Simulation summary

When CdGeO6Te [P312, #149] is calculated with a calculation of effective masses (r2SCAN on HSE06's structure, without spin-orbit coupling), the hole effective mass in the lightest direction is 2.21 m0, the largest principal effective mass of holes is 4.16 m0, the VB1–VB2 splitting at the VBM is 0.17 eV, the closest approach in energy of the next band to the lowest conduction band in the vicinity of the CBM is 3.80 eV and the minimum splitting between the top two valence bands near the VBM is 0.02 eV.
We ran r2SCAN+D4 on tungsten trioxide (WO3) [I4mm, #107] and found that its hole effective mass in the lightest direction is 1.05 m0, its VB1–VB2 splitting at the VBM is 1.47 eV and its mean in-plane effective mass of electrons me* is 0.22 m0.
When O6SbSnY [P321, #150] is calculated with a calculation of effective masses (r2SCAN on HSE06's structure, without spin-orbit coupling), the hole effective mass in the lightest direction is 8.05 m0, the largest principal effective mass of holes is 15.79 m0, the VB1–VB2 splitting at the VBM is 0.06 eV, the closest approach in energy of the next band to the lowest conduction band in the vicinity of the CBM is 1.88 eV, the minimum splitting between the top two valence bands near the VBM is 0.00 eV and the abs(Ec↑ − Ec↓) is 0.00 eV.
When Ca2CdP2 [Cmc2_1, #36] is calculated with r²SCAN, the hole effective mass in the lightest direction is 0.24 m0, the largest principal effective mass of holes is 1.55 m0, the hole density-of-states effective mass is 0.63 m0, the VB1–VB2 splitting at the VBM is 0.15 eV, the minimum splitting between the top two valence bands near the VBM is 0.09 eV and the magnitude of the exchange splitting of the valence band edge is 0.00 eV.
When TlBO3 [R-3c] is calculated with a calculation of effective masses (r2SCAN on HSE06's structure, without spin-orbit coupling), the hole effective mass in the lightest direction is 1.25 m0, the largest principal effective mass of holes is 2.30 m0, the VB1–VB2 splitting at the VBM is 0.81 eV, the minimum vertical separation between the two lowest conduction bands near the CBM (r2SCAN) is 3.29 eV and the minimum splitting between the top two valence bands near the VBM is 0.49 eV.
When ordered Ba0.5Sr0.5Se0.5S0.5 [R3m, #160] is calculated with a calculation of effective masses (r2SCAN on HSE06's structure, without spin-orbit coupling), the hole effective mass in the lightest direction is 0.98 m0, the largest principal effective mass of holes is 0.99 m0, the VB1–VB2 splitting at the VBM is 0.00 eV, the minimum vertical separation between the two lowest conduction bands near the CBM (r2SCAN) is 2.68 eV, the minimum splitting between the top two valence bands near the VBM is 0.00 eV and the abs(Ec↑ − Ec↓) is 0.00 eV.
When GaNaSe2 [I4/mcm, #140] is calculated with a calculation of effective masses (r2SCAN on HSE06+D3's structure, without spin-orbit coupling), the hole effective mass in the lightest direction is 0.50 m0, the largest principal effective mass of holes is 1.42 m0, the VB1–VB2 splitting at the VBM is 0.59 eV, the closest approach in energy of the next band to the lowest conduction band in the vicinity of the CBM is 2.21 eV, the minimum splitting between the top two valence bands near the VBM is 0.35 eV and the larger of the average electron and hole effective masses in r2SCAN is 0.64 m0.
We ran a calculation of effective masses (r2SCAN on HSE06's structure, without spin-orbit coupling) on AsCaNbSe [P6_3mc, #186] and found that its hole effective mass in the lightest direction is 0.35 m0, its largest principal effective mass of holes is 0.35 m0, its VB1–VB2 splitting at the VBM is 1.33 eV, its closest approach in energy of the next band to the lowest conduction band in the vicinity of the CBM is 0.35 eV, its minimum splitting between the top two valence bands near the VBM is 0.92 eV and its larger of the average electron and hole effective masses in r2SCAN is 0.92 m0.
When Mo2Te6W [R3m, #160] is calculated with a calculation of effective masses (r2SCAN on HSE06+D3's structure, without spin-orbit coupling), the hole effective mass in the lightest direction is 1.32 m0, the largest principal effective mass of holes is 27.73 m0, the VB1–VB2 splitting at the VBM is 0.10 eV, the closest approach in energy of the next band to the lowest conduction band in the vicinity of the CBM is 0.34 eV and the minimum splitting between the top two valence bands near the VBM is 0.02 eV.
We ran a calculation of effective masses (r2SCAN on HSE06+D3's structure, without spin-orbit coupling) on chalcopyrite cadmium tin phosphide and found that its hole effective mass in the lightest direction is 0.31 m0, its largest principal effective mass of holes is 0.45 m0, its VB1–VB2 splitting at the VBM is 0.12 eV, its closest approach in energy of the next band to the lowest conduction band in the vicinity of the CBM is 0.63 eV, its minimum splitting between the top two valence bands near the VBM is 0.06 eV and its larger of the average electron and hole effective masses in r2SCAN is 0.39 m0.
We ran a calculation of effective masses (r2SCAN on HSE06's structure, without spin-orbit coupling) on antiperovskite Mg3NSb and found that its hole effective mass in the lightest direction is 0.38 m0, its largest principal effective mass of holes is 0.38 m0, its VB1–VB2 splitting at the VBM is 0.00 eV, its closest approach in energy of the next band to the lowest conduction band in the vicinity of the CBM is 1.57 eV, its minimum splitting between the top two valence bands near the VBM is 0.00 eV and its abs(Ec↑ − Ec↓) is 0.00 eV.
When GeO6SrTe [P312, #149] is calculated with a calculation of effective masses (r2SCAN on HSE06's structure, without spin-orbit coupling), the hole effective mass in the lightest direction is 6.21 m0, the largest principal effective mass of holes is 9.63 m0, the VB1–VB2 splitting at the VBM is 0.29 eV, the closest approach in energy of the next band to the lowest conduction band in the vicinity of the CBM is 2.82 eV and the minimum splitting between the top two valence bands near the VBM is 0.04 eV.